Formula  Space group  System  Theory  Energy relative to the unstrained cell [meV/atom]  Mean in-plane stress, positive in tension [GPa]
SrTaNO2  Ima2  -3% biaxial strain in the (001) plane  SevenNet-l3i5 (machine-learned potential)  28.90  -11.24